Simulation summary

Experiment gives unstrained ZrO2 (tetragonal, P42/nmc) a band gap of 5.8 eV.
Task: estimate the GW (G₀W₀@PBE) result for t-ZrO<sub>2</sub> (+1.5% biaxial strain in the (110) plane, other dimensions held).
Answer: calculated band gap 5.43 eV

Q: What does PBEsol give for InGaPAs (R3m) (-0.5% biaxial strain in the (0001) plane)?
A: The calculated band gap is 0.00 eV.

Q: What does B3LYP give for In<sub>2</sub>PAs (P-4m2) (+0.75% uniaxial strain along [001])?
A: The calculated band gap is 1.07 eV.

Q: What does GW (G₀W₀@LDA) give for SnSiO<sub>4</sub> (Cmmm)?
A: The calculated band gap is 3.84 eV.